Computed values

With r²SCAN+rVV10//rev-vdW-DF2, we obtain for adsorbed SiH₃SiH₂ on CoSi(100) (mixed Co/Si termination, CO precoverage 3.4 nm⁻²) (lateral cell area: 1.17 nm²) (remark: the same calculation in rev-vdW-DF2 missed its lab check on clean surfaces; the slab's lower magnetic state isn't used) an E_f (vs. SiH₄(g), H₂(g)) of -2.90 eV and a ΔE_ads relative to the clean surface (positive = weaker adsorption) of -0.10 eV. With r2SCAN meta-GGA, we obtain for Ti_Ru in a-Ru₄₆W₂₈N₂₆ (mean across local environments, one per site) (remark: not checked against measurements; a learned potential made the glass; other atoms move most in some hops; some hops don't start from their lowest state; some hops differ from the host atom's; only 2 sites gave a value; sites were chosen for an easy hop of the host's atom) a vacancy-mechanism activation energy referenced to Ru self-diffusion, ΔE_m − E_b with E_b positive for attraction of -1.06 eV. Calculations on H₂O* on Si/Ti-terminated Ti₅Si₃(0001) with RPBE//rev-vdW-DF2 (remark: the same calculation in rev-vdW-DF2 missed its lab check; the program warned about an electronic state) yield an adsorption energy ΔE_ads (exothermic negative) of -0.52 eV. Calculations on an In atom (with a share of the trapped electrons; neighbours O at 2.12, 2.14, 2.31 and 2.56 Å; nearest metal In at 2.83 Å; 1.66 Å from the defect) at an O vacancy holding one H (charge -1; as H on metal; the missing O was bonded to 2 In and 2 Zn; nearest metals In at 1.7 Å, In at 2.0 Å, Zn at 2.3 Å, Zn at 2.9 Å and Ga at 3.6 Å) in amorphous InGaZnO_x (In/Ga/Zn molar ratio 5/1/3) with LAK ΔSCF on r²SCAN geometries (remark: not checked against measurements; a learned potential made the glass; it may ionize in a larger cell; metals trap two of the electrons, and in HSE06 such forms are almost never as stable as charge +1; without the cell's charged background, about 0.2 eV higher per unit of positive charge) yield an In 3d core-level shift (CLS) from the mean In binding energy in the pristine film of -0.15 eV. Calculations on the Sr(La)-Hᵢ associate in rhombohedral LaAlO₃ (R3̄c) (charge 0, C1 symmetry, local vibrational mode: the highest of 3, mainly a stretch of O-H) with r2SCAN meta-GGA yield a fraction of the mode's kinetic energy localized on the defect's H atom of 0.94, a fractional contribution to the kinetic energy of the mode from one oxygen atom located 0.98 Å from the defect hydrogen of 0.06 and an angle between the c axis and the displacement of the defect H atom of 49 deg. Calculations on an O atom (neighbours Ga at 1.86 Å (which has 4 O), Ga at 1.87 Å (4 O), Ga at 1.89 Å (5 O)) in amorphous gallium zinc oxide with an atomic Ga:Zn ratio of 2:1 (quenched sample no. 5, free of defects, convolved with a 1 eV broadening function, energies calibrated on the observed peak of ZnO) with r²SCAN with half a core hole (remark: such values missed their lab check; a learned potential made the glass) yield an E_onset (O K-edge, σ = 0.25 Mb) of 533.43 eV, an O K-edge absorption centroid position in the 528–548 eV window of 539.69 eV, a location of the 1st of 2 maxima in the O K-edge absorption cross-section of 538.5 eV and an energy of the 2nd of 2 maxima in the oxygen K-edge X-ray absorption spectrum of 540.2 eV. With r²SCAN on HSE06 geometries, we obtain for the N(O)-N(O) associate in anatase (TiO₂) (charge +1, spin 1/2, about Cs symmetry, nucleus: O with 3 Ti at 1.92 to 1.99 Å, 2.9 Å from the atom with the most spin, mean of 2 alike) (remark: this charge is never the stable one; in a test radical the isotropic part was over 25% off the all-electron value) an isotropic hyperfine parameter a for ¹⁷O of -4.22 MHz and a ¹⁷O dipolar hyperfine coupling T (A∥ = a_iso + 2T) of -2.58 MHz. With r²SCAN+rVV10, we obtain for the reaction O-H* + Ge(OMe)4 → O-Ge(OMe)3* + MeOH (first ligand exchange) on hydroxylated α-Al₂O₃(0001) surface with 15.3 nm⁻² of bridging OH (lateral cell size 1.37 nm²) a newly formed Ge–O bond distance in the final state of 1.72 Å. Calculations on Ga_Pd in a-Pd₈₀Si₂₀ (mean across local environments, one per site) with RPBE on r²SCAN geometries (remark: the same calculation in r2SCAN missed its lab check; a learned potential made the glass; some hops end in hardly any well; only 1 site gave a value; sites were chosen for an easy hop of the host's atom) yield a vacancy-mechanism activation energy referenced to Pd self-diffusion, ΔE_m − E_b with E_b positive for attraction of -0.15 eV. With r²SCAN on r²SCAN+rVV10 geometries, we obtain for a (001)-oriented freestanding β-Ga₂O₃ (C2/m) film 6 cation layers thick (1 exchanges of one O for 2 Cl on each face per 37 Å² cell, 2×1 supercell, hkl referred to 12.2 × 3.0 × 5.8 Å) (remark: not checked against measurements) a surface energy per unit area (mean of both faces, relative to the crystal and free HCl and H2O at 0 K) of 0.62 J m-2, an energy relative to the bulk β (C2/m) phase and free HCl and H2O at 0 K of 119.5 meV per cation and a reaction energy relative to the bare film per O replaced by 2 Cl, consuming HCl and releasing H₂O (negative if favorable) of -2.317 eV. Calculations on the Cu(Y) defect in cubic Y₂O₃ (Ia3̄) (charge +1, spin 1/2, on the Y site with 6 O at a mean 2.28 Å, about C1 symmetry, nucleus: O with 1 Cu at 1.90 Å and 3 Y at 2.29 to 2.41 Å, 3.09 Å from the atom with the most spin) with PBEsol on HSE06 geometries yield an isotropic hyperfine parameter a for ¹⁷O of -1.17 MHz, a ¹⁷O dipolar hyperfine coupling T (A∥ = a_iso + 2T) of -3.71 MHz, a nuclear quadrupole coupling constant of ¹⁷O of -6.82 MHz and an atomic spin population (Voronoi partitioning) of 0.022 electrons. With collision theory for hard spheres 5 Å across, we obtain for the gas-phase abstraction WCl6 + GeH3 → WCl5 + GeH3Cl (remark: not checked against measurements; no saddle was found, and the real rate may be far lower) an upper-bound log₁₀[k_∞(100 °C)/(cm³ molec⁻¹ s⁻¹)] of -9.6, an upper-bound log₁₀[k_∞(200 °C)/(cm³ molec⁻¹ s⁻¹)] of -9.5, an upper-bound log₁₀[k_∞(300 °C)/(cm³ molec⁻¹ s⁻¹)] of -9.5 and an upper-bound log₁₀[k_∞(400 °C)/(cm³ molec⁻¹ s⁻¹)] of -9.4. Calculations on the Hf(La)-Hᵢ associate in hexagonal La₂O₃ (most stable geometry for each charge state) with HSE06 hybrid DFT (remark: not checked against measurements) yield an Ω_rel for q = +2 with E_F at the valence-band maximum of 3.5 Å³, a ΔV_rel (q = +2, E_F = E_C) of 5.2 Å³, a dE_f/dε_∥ ((001) biaxial strain, tension positive, charge state +2, E_F = E_VBM) of 83 meV/%, a strain derivative of the defect formation energy for uniaxial stress along [100] (tensile strain positive), charge state +2, E_F at the VBM, minimum over defect orientations of -27 meV/% and a max. dE_f/dε over orientations (uniaxial stress ∥ [100], tensile ε > 0, q = +2, E_F = E_VBM) of 37 meV/%. With r2SCAN meta-GGA, we obtain for La_W in a-W₃₆Si₁₄N₅₀ (mean across local environments, one per site) (remark: not checked against measurements; a learned potential made the glass) a formation energy of the substitutional atom, bulk La and W references of -0.97 eV. With r²SCAN+rVV10, we obtain for a free-standing (101) film of 8 cation layers cut from monoclinic (P21/c) HfO2 (with 3 H2O taken up on each face per 41 Å² cell) (remark: not checked against measurements) an effective coordination number (ECoN) of cation layer 1, counted from the surface (average of the two surfaces) of 6.3, an effective coordination number (ECoN) of cation layer 2, counted from the surface (average of the two surfaces) of 6.7, an effective coordination number (ECoN) of cation layer 3, counted from the surface (average of the two surfaces) of 6.7 and an effective coordination number (ECoN) of cation layer 4, counted from the surface (average of the two surfaces) of 6.7. With PW6B95-D3(BJ)//ωB97X-D3(BJ), we obtain for the gas-phase abstraction Pt(CH3)2(cod) + O → Pt(CH2)(CH3)(cod) + OH (cod: 1,5-cyclooctadiene) (remark: the same calculation in ωB97M-V missed its lab check on transition metals' reaction enthalpies) an enthalpy of reaction at 298 K of -25.3 kJ mol⁻¹. With HSE06 hybrid DFT, we obtain for interstitial O near the interface of SiO2 on Si0.5Ge0.5(001) strained to Si (0.8 Å into the Si0.5Ge0.5 from interface 2, bonded to 2 Si at charge 0, bonded to 2 Si at charge -2) (remark: one site in one model; a metastable level; the defect moves or rebonds away from this site; its depth differs with its charge; this method missed its lab check) a Fermi level position above the Si₀.₅Ge₀.₅ VBM where the stable charge state changes between -1 and -2 of 0.71 eV, an E_C − E_t (-1/-2, Si₀.₅Ge₀.₅) of 0.03 eV, a -1/-2 trap level above the valence band edge of amorphous SiO₂ of 5.32 eV and an E_CBM(a-SiO₂) − ε(-1/-2) of 2.15 eV. With r2SCAN meta-GGA, we obtain for sigma-5 (310)[001] symmetric tilt grain boundary in fcc Au with S impurity (lowest-energy site, one solute atom per 0.54 nm²) a closest S-Au separation at the solute atom of 2.44 Å, a Bader charge of the S solute of -0.34 e and a volume of the Voronoi polyhedron around the S solute of 19.2 Å³. With HSE06 hybrid DFT, we obtain for the S(N)-Ti(Al) associate in aluminum nitride AlN (charge 0, spin 1, about C3v symmetry, nucleus: Ti with 4 N at 2.04 to 2.42 Å and 1 S at 2.35 Å, part of the defect and with the most spin) (remark: transition-metal guests' couplings missed their lab check; much of the isotropic part may be the PAW potential's error; the orbital term is left out, and may be large) an A_iso(⁴⁷Ti) of 30.3 MHz. Calculations on the band of the O-H stretch of OH bonded to Hf and Si (one mode per cell) at the reacting site after the step O-HfCl2(OH)* + H2O → O-HfCl(OH)2* + HCl (earlier: HfCl4 binds at O-H and loses Cl as HCl, then H2O replaces the grafted group's Cl with OH, releasing HCl) on hydroxylated α-cristobalite SiO₂(101) (single silanols, 4.9 OH/nm²) (A_cell = 1.6 nm²) with rev-vdW-DF2 (remark: not checked against measurements; the product may have lower forms) yield an out-of-plane IR intensity per cell of 8.2 km/mol. Calculations on an O atom (neighbours Zn at 1.98 Å (which has 4 O), Zn at 2.00 Å (4 O), Zn at 2.16 Å (4 O), In at 2.20 Å (5 O); 1.61 Å from the defect) at an O vacancy (charge +2; the missing O was bonded to 1 In and 3 Zn; nearest metals Zn at 1.8 Å, Zn at 2.0 Å, In at 2.7 Å, Zn at 2.7 Å and In at 3.3 Å) in amorphous In-Zn oxide (In:Zn = 2:1) (1 eV broadening, energy scale calibrated to ZnO's measured peak) with LAK with a full core hole on r²SCAN geometries (remark: such values missed their lab check; a learned potential made the glass) yield an E_onset (O K-edge, σ = 0.25 Mb) of 531.73 eV, an O K-edge absorption centroid position in the 528–548 eV window of 538.01 eV, a location of the 1st of 2 maxima in the O K-edge absorption cross-section of 533.8 eV and an energy of the 2nd of 2 maxima in the oxygen K-edge X-ray absorption spectrum of 537.2 eV. Calculations on P migration by the interstitial mechanism in Al (Fm-3m) (under 1 bar of P2, as if the solution stayed dilute and no compound formed) with PBEsol + harmonic transition-state theory on rescaled r²SCAN geometries and vibrations (remark: not checked against measurements; the barrier differs much at the rougher settings that chose the path) yield a base-10 logarithm of the permeability in atoms per meter per second at 100 °C of 0.5, a base-10 logarithm of the permeability in atoms per meter per second at 400 °C of 8.0 and a base-10 logarithm of the permeability in atoms per meter per second at 800 °C of 11.5. Calculations on the reaction Ir(hfac)(CO)2* → Ir(CF3C(O)CC(CF3)O)(CO)2* + H* on Ir(211) precovered with 1.1 hfac per nm² (1.82 nm² cell, hfac: hexafluoroacetylacetonate) with rev-vdW-DF2 yield a breaking C-H bond distance at the TS of 1.53 Å, a magnitude of the TS imaginary frequency with the slab atoms held fixed of 918 1/cm, a Bader charge on the adsorbate in the transition state (net) of -0.68 e and a zero-point vibrational energy correction to the forward reaction barrier of -0.15 eV. Calculations on solid Cr(C5Me5)(C6H10)(NO) (C6H10 has SMILES C=C(C)C(=C)C) (molecular crystal in the P21/c structure, primitive cell of 4 formula units) with r²SCAN+rVV10//rev-vdW-DF2 (remark: the same calculation in rev-vdW-DF2 missed its lab check on differences between like compounds) yield a sublimation energy at 0 K without ZPE of 116.0 kJ mol⁻¹ and a Δ_subH at 298 K (approximated by static Δ_subE − 2RT) of 111.1 kJ mol⁻¹. With r2SCAN meta-GGA, we obtain for brittle cleavage parallel to the (112̄1) crystallographic plane of Si₃N₄ (P6₃/m) (β-Si₃N₄-type, interplanar spacing at the cut 0.52 Å, Si termination top and bottom) a maximum atomic moment m_max at a rigid cleavage opening of 1.9 Å of 0.46 Bohr magnetons, a maximum atomic moment m_max at a rigid cleavage opening of 2.6 Å of 0.50 Bohr magnetons, a maximum atomic moment m_max at a rigid cleavage opening of 3.6 Å of 0.54 Bohr magnetons and a largest site magnetic moment with the two halves moved rigidly far apart of 0.54 Bohr magnetons. Calculations on Ti(CH₃)Cl₃* → TiCl₃* + CH₃* on Al/Al₃Ti(110) (Al-terminated substrate, 17.1 added Al/nm²) (lateral cell area: 1.4 nm²) with RPBE//rev-vdW-DF2 (remark: the path may rise further; only an estimate, as no saddle converged) yield a TS energy vs. gas-phase reactant of 0.50 eV. With LAK on r²SCAN+rVV10 geometries, we obtain for γ-InSe (R3m) doped with Si on 2% of the In sites (3.4×10²⁰ cm⁻³) (bulk layered host, neutral dopants in periodic supercell geometry at the site neighboring 3 Se and 1 In (bottom half of the layer in z), lattice held at undoped r2SCAN+rVV10 values, site sym. 3m, w/o SOC) (remark: not checked against measurements) a calculated E_g (undoped host) of 1.152 eV. With HSE06 hybrid DFT, we obtain for an N dangling bond (backed by three Ga) with added F near the interface of HfO2 on GaN(0001) (1.2 Å into the GaN from interface 2, the N face, (000-1), of GaN against HfO2) (remark: one site in one model; the site was built around H, so may be tight; a lower structure may be missing; the passivant doesn't stay bonded at the defect; the defect moves or rebonds away from this site; not checked against measurements) an energy gain on capture of a free F atom (positive if bound) without change of the charge state -1 of 2.60 eV. With r²SCAN-D4//ωB97X-D3(BJ), we obtain for the gas-phase dissociative ionization e⁻ + NbF4(OiPr) → NbF3(OiPr)⁺ + F + 2 e⁻ (remark: not checked against measurements) a thermodynamic energy threshold E_thr at 0 K of 12.24 eV. Calculations on a Ga atom (neighbours O at 1.85, 1.85, 1.85 and 1.87 Å; nearest metal Zn at 3.10 Å; 3.13 Å from the defect) at interstitial H (charge +1; as a hydroxyl; nearest metals Ga at 2.4 Å, Zn at 2.6 Å, In at 3.0 Å, Ga at 3.1 Å and Zn at 3.3 Å) in amorphous In-Ga-Zn oxide (In:Ga:Zn = 1:3:2) with r2SCAN meta-GGA (remark: not checked against measurements; a learned potential made the glass; without the cell's charged background, about 0.2 eV higher per unit of positive charge; with the core hole its sign may differ) yield an initial-state chemical shift of the Ga 1s binding energy from its mean in the defect-free film of 0.35 eV and an initial-state Ga 1s core-level binding energy shift relative to the same atom in the defect-free structure of 0.60 eV. With rev-vdW-DF2, we obtain for CH₃CHI adsorbate on Ru(0001) with a preadsorbed Me-amd density of 3.1 nm⁻² (1.59 nm² cell, Me-amd: N,N'-dimethylacetamidinate) (remark: this method missed its lab check on clean surfaces) a formation energy relative to CH₄(g), HI(g) and H₂(g) of 2.62 eV. Calculations on an ordered monolayer of the sulfonic acid C8H18O3S (R-SO3H → RSO3* + ½ H2, R = octyl) on clean Ni(111) single-crystal surface (molecular coverage 3.21 nm⁻², 1 per periodic cell) with rev-vdW-DF2 (remark: this kind of calculation missed its lab check; such changes were mostly too negative) yield a ΔWF upon coating of 0.14 eV.